{"formula": "KAgSe", "sg": "P4/nmm", "xc": "r2SCAN", "computed minimum direct band gap [eV]": 0.94}
{"formula": "Cs2CuAuBr6", "sg": "I4/mmm", "xc": "HSEsol", "computed minimum direct band gap [eV]": 0.42, "D_calc [g/cc]": 5.30, "E_compound − E_competing phases [meV per atom]": 44}